DFT results

[r2SCAN] Al4 C4 Nb7 Ti1 (P3m1), Ge atom occupying a C lattice site (Ge(C)) (site 2 of 4), with 25% germanium: lattice constant a = 3.076 Å, lattice constant c = 29.73 Å, mean distance from the doped site to its 6 nearest neighbours = 2.772 Å, change in volume per atom = 5.234 %
[r2SCAN] Ir1 Ni1 Sc1 Y1 (F4̄3m): lattice constant a = 6.592 Å, density = 8.923 g/cm³, mean distance to the nearest neighbour = 2.854 Å, shortest distance between two atoms = 2.854 Å